formula, space group, case, method, remark, result, observed
Sn2CO6, C222, -, PBE, doubtful, hole mass (harmonic mean over directions) 5.295 m_e, -
Sr2AlTaO6, P4/mmm, +1% biaxial strain in the (001) plane, PBEsol, doubtful, hole mass (harmonic mean over directions) 1.237 m_e, -
rhombohedral GeTe, -, -, WC, -, hole mass (harmonic mean over directions) 0.140 m_e, "hole mass 0.3 m_e (2e+20 carriers per cm³, density-of-states)"
GaAl2SbAs2, I-4m2, external pressure of 6 GPa, PBE, -, hole mass (harmonic mean over directions) 0.184 m_e, -
ordered Hf0.5Zr0.5S2, -, 2D sheet, PBEsol, -, hole mass (harmonic mean over directions) 0.238 m_e, -
Zn4Ta2O9, P-3c1, -, LDA, -, hole mass (harmonic mean over directions) 1.461 m_e, -
Ge5Si7, Cm, -, PBEsol, -, hole mass (harmonic mean over directions) 0.158 m_e, -
Li2MgSi2O6, R-3, external pressure of 9 GPa, PBE, -, hole mass (harmonic mean over directions) 2.063 m_e, -
cubic BaTiO3, -, -, GLLB-SC, doubtful, hole mass (harmonic mean over directions) 1.357 m_e, -
ordered Sn0.5Ge0.5Se, -, "2D sheet, ε_biax = +4% in plane", PBEsol+SOC, -, hole mass (harmonic mean over directions) 0.319 m_e, -
BiCuSO, P4/nmm, -, optB88-vdW, -, hole mass (harmonic mean over directions) 0.788 m_e, -
6H-SiC, -, (11-20) in-plane biaxial strain of -1.2%, GFN1-xTB (tight binding), -, hole mass (harmonic mean over directions) 0.863 m_e, "unstrained SiC (6H, P63mc): hole mass 1 m_e"
YNbO4, P-4m2, -, revPBE, -, hole mass (harmonic mean over directions) 1.344 m_e, -
ZnTiO3, C2/m, -, PBEsol, doubtful, hole mass (harmonic mean over directions) 1.245 m_e, -
SrMgS2, P4/mmm, on the lattice of SrMgSe2, AM05, -, hole mass (harmonic mean over directions) 0.449 m_e, -
MgZnSn2O6, R3, (0001) in-plane biaxial strain of +1.2%, PBE+D3, -, "hole mass (harmonic mean over directions) 2.132 m_e; energy relative to the unstrained cell 3.394 meV/atom; mean in-plane stress, positive in tension 3.830 GPa", -
Mg2ZnO3, P-3m1, (0001) in-plane biaxial strain of -1%, PBEsol, doubtful, hole mass (harmonic mean over directions) 2.199 m_e, -
Si2GeO6, C2, +2.25% biaxial strain in the (001) plane, revPBE+D3(BJ), doubtful, hole mass (harmonic mean over directions) 3.153 m_e, -
wurtzite CdSe, P63mc, -, PBE+D4, -, hole mass (harmonic mean over directions) 0.181 m_e, hole mass 0.6 m_e
SnSi5C6, C2, at 15 GPa, PBE, -, hole mass (harmonic mean over directions) 0.566 m_e, -
GeSiN2O, Cc, -2% uniaxial deformation along [010], GLLB-SC, doubtful, hole mass (harmonic mean over directions) 2.117 m_e, -
ScGaO3, I4/mcm, -, PBE, doubtful, hole mass (harmonic mean over directions) 2.034 m_e, -
CdAlGaS4, I-4, (110) in-plane biaxial strain of -1%, mBJ, doubtful, hole mass (harmonic mean over directions) 0.753 m_e, -
ZnCdSeTe, Pmm2, -2% uniaxial deformation along [010], GLLB-SC, -, hole mass (harmonic mean over directions) 0.230 m_e, -
ordered Na0.75Rb0.25F, Cmmm, -, PBE, doubtful, hole mass (harmonic mean over directions) 3.211 m_e, -
Lu2GaAlO6, Cm, -, vdW-DF-cx, doubtful, hole mass (harmonic mean over directions) 1.758 m_e, -
In3GaAlP5, Imm2, -, AM05, -, hole mass (harmonic mean over directions) 0.203 m_e, -
Mg2TiGeO6, R3, (0001) in-plane biaxial strain of +0.5%, PBE, -, "hole mass (harmonic mean over directions) 1.628 m_e; energy relative to the unstrained cell 0.529 meV/atom; mean in-plane stress, positive in tension 1.957 GPa", -
Cs4ZrSnI12, R-3m, "biaxially strained by +2.25% in the (11-20) plane, cell otherwise fixed", PBE, doubtful, hole mass (harmonic mean over directions) 1.106 m_e, -
Sr2ZrTiO6, Amm2, external pressure of 2 GPa, PBEsol, doubtful, hole mass (harmonic mean over directions) 1.361 m_e, -
ordered Hf0.2Zr0.8O2, R-3m, external pressure of 3 GPa, PBE, -, hole mass (harmonic mean over directions) 0.720 m_e, -
ordered Ge0.25Si0.75C, P3m1, -0.75% uniaxial deformation along [0001], WC, -, hole mass (harmonic mean over directions) 0.642 m_e, -